Calculated properties

1. amorphous SiO<sub>2</sub> surface bearing 4.1 OH groups per nm², reaction [C2H3O2]* + MoOCl4 → Cl* + [C2H3O2]MoOCl3 at a full inhibitor layer of acetic acid (bound by AcOH + OH* → C2H3O2* + H2O; 3.4 per nm²), simulation cell cross-section 1.45 nm²: r2SCAN+rVV10 (remark: an unconfirmed saddle; one patch of a glass that a learned potential made; the slab has a lower form) Bader charge on the reacting Si atom in the transition state 3.27 e, Bader charge on the reacting O atom in the transition state -1.25 e, Bader charge on the reacting Mo atom in the transition state 2.47 e, Bader charge on the reacting Cl atom in the transition state -0.64 e
2. clean β-Si<sub>3</sub>N<sub>4</sub>(0001) surface, etch step CF3I(g) → CF2 (on 1 N) + F (on 1 Si) + I (on 1 Si) (CF3I breaking its C-I bond), supercell cross-section 1.50 nm²: r2SCAN+rVV10 (remark: the surface is metastable, as it has a lower form; charges from the smooth valence density) Bader charge on the reacting Si in the TS 2.90 e, Bader charge on the reacting N in the TS -2.02 e, Bader charge on the reacting C in the TS 2.10 e, Bader charge on the reacting I in the TS -0.29 e